DFT results

amorphous oxide with a metal composition of In:Ga:Zn = 2:1:3, O atom (bonded to 3 In and 1 Zn; 2.60 Å from the defect) at an O vacancy holding one H (charge -1; as H on metal; the missing O was bonded to 2 In and 2 Zn; nearest metals Zn at 1.5 Å, In at 1.7 Å, Zn at 2.1 Å, In at 2.5 Å and In at 3.5 Å) by LAK on r²SCAN geometries (remark: such values missed their lab check; a learned potential made the glass; it may ionize in a larger cell; metals trap two of the electrons, and in HSE06 such forms are almost never as stable as charge +1) → quadrupole coupling C_Q of ¹⁷O 2.60 MHz
wurtzite AlN (space group P63mc), Li on Al's site next to Li on Al's site, in its lowest form at each charge by DFT-HSE06 (remark: the spin is unsure; not checked against measurements) → change in formation energy at a hydrostatic volume change of -1.5% (charge -1, Fermi level at the valence band top) 168 meV, change in formation energy at a hydrostatic volume change of +1.5% (charge -1, Fermi level at the valence band top) -186 meV, change in formation energy at -2% biaxial strain in the (001) plane (charge -1, Fermi level at the valence band top) 346 meV, change in formation energy at +2% biaxial strain in the (001) plane (charge -1, Fermi level at the valence band top) -575 meV, change in formation energy at -1% strain under uniaxial stress along [100] in the most favourable orientation (charge -1, Fermi level at the valence band top) -36 meV, change in formation energy at +1% strain under uniaxial stress along [100] in the most favourable orientation (charge -1, Fermi level at the valence band top) -157 meV